Simulation summary

NaMgNpCl6 (P-31c) / r2SCAN+U / energy above the convex hull 50 meV atom⁻¹ / mass density 3.41 g/cm3
BaZnIn6 (P4/mmm) / DFT-r2SCAN / mass density 6.69 g/cm3
C3H5N3O5Sr (Ima2) / r2SCAN+rVV10 / H 1s orbital occupancy per atom 0.4 / normalized first moment of the occupied H 1s projected density of states about the VBM -6.88 eV
Y2Pt4Al3Ge (#115) / DFT-r2SCAN / yttrium electric field gradient (V_zz) 5.77 ×10²¹ V/m² / EFG asymmetry parameter η at the Y site 0.40 / germanium electric field gradient (V_zz) -1.24 ×10²¹ V/m² / EFG asymmetry parameter η at the Ge site 0.00 / Ge quadrupolar coupling magnitude 5.86 MHz / Ge NQR frequency ν_NQR (highest line) 0.977 MHz